{"compound": "BaSrZn2SnSi", "space_group": "P3m1", "method": "DFT (r2SCAN)", "elastic tensor component C11 [GPa]": 102, "elastic tensor component C12 [GPa]": 24.8, "elastic tensor component C13 [GPa]": 26.1, "elastic tensor component C33 [GPa]": 62.8, "elastic tensor component C44 [GPa]": 30.9, "elastic tensor component C14 [GPa]": 2.5}
{"compound": "MgCdSe2", "space_group": "Pc", "method": "r2SCAN+rVV10", "bandgap pressure coefficient αP [meV/GPa]": 57.9, "calculated ∂Eg/∂(ln V) [eV]": -2.57, "calculated dE_g^dir/d ln V [eV]": -2.57, "modulus of hydrostatic compression [GPa]": 44.3}